DFT results

Calculations on Sr2GaNbO6 in Fm-3m with r2SCAN meta-GGA yield a V/N of 12.3 Å^3/atom.
With DD-PBE0, we obtain for ordered Cs0.5Rb0.5AgCdSe2 in P-4m2 (superlattice with 1/1 periodicity) a calculated bandgap of 1.62 eV.
Calculations on ordered Zr0.5Ti0.5Si in Pmmm with DFT (PBEsol) yield a ρ of 5.123 g/cm3, an average nearest-neighbor distance of 2.695 Å, a unit-cell edge length a of 3.762 Å, a unit cell dimension b of 3.860 Å, a c-axis lattice parameter of 4.357 Å and an avg. distance from Si to its 12 NNs of 2.828 Å.
Calculations on GdRuPd in Imma with DFT (PBEsol) yield a calculated bandgap of 0.00 eV.